Computed values

Compound, System, Method, Remark, Isotropic value of the ⁶⁷Zn hyperfine A tensor [MHz], Principal ⁶⁷Zn hyperfine coupling constant of smallest magnitude [MHz], Intermediate-magnitude principal component of the zinc-67 hyperfine interaction [MHz], Principal value of A(⁶⁷Zn) with the largest magnitude [MHz]
a-InGaZnO4 (cooling rate 270 K/ps), "Zn atom (neighbours O at 1.92, 1.97 and 1.98 Å; nearest metal Zn at 2.82 Å; 2.09 Å from the defect) at an O vacancy (charge +1; the missing O was bonded to 1 In, 1 Ga and 2 Zn; nearest metals Ga at 1.6 Å, Zn at 2.1 Å, In at 2.3 Å, Zn at 2.7 Å and Ga at 3.4 Å)", LAK on r2SCAN geometries, not checked against measurements; a learned potential made the glass; the structure isn't a minimum in HSE06; the isotropic part lacks core polarization; this form is never the stable one in HSE06, 91.0, 82.0, 84.0, 106